Calculated properties

1. ScAl₃ in Pm3̄m, Ni substitutional on Al (NiAl): RPBE + defect scattering theory (remark: not checked against measurements) dilute-limit defect resistivity per at.% 9.51 μΩ cm per at.%